Simulation summary

Crystal; Method; Remark; Result; lab value
Fm-3m Ag(111) on R-3m GeSb2Te4(0001); r²SCAN+rVV10; -; "shortest distance across 2.78 Å; interface dipole 0.300 eV"; -
orthorhombic Sr2Si(001) covered by cubic ZrB12(100); r²SCAN+rVV10 with HSE06 band edges; this method failed a lab check: a barrier's change between two metals on one substrate; "electron barrier 0.0713 eV; hole barrier 0.721 eV"; -
W(110) on Al2O3(0001) (corundum structure); r²SCAN+rVV10 with HSE06 band edges; -; electron barrier 4.87 eV; W on Al2O3: Schottky barrier for electrons 3.9 eV (film, STM hot-electron injection)
tetragonal CuBSe2(101)/tetragonal Cu2WS4(001) interface; r²SCAN+rVV10; -; "work of separation 0.404 J/m²; shortest distance across 2.31 Å; interface dipole 0.240 eV"; -